First-principles data

Within r2SCAN+rVV10, the band of the bend of OH bonded to Hf and Si (mixed with the Si-O stretch of O bonded to Hf and Si; the higher in wavenumber of 2 such; one mode per cell) at the reacting site after the step O-H* + HfCl4 → O-HfCl3* + HCl on α-quartz SiO2(10-10) with 7.6 vicinal silanols per nm² (1.3 nm² surface cell) (remark: the product may have lower forms) is found to have a relative weight of the specified vibration in the band of 58 %.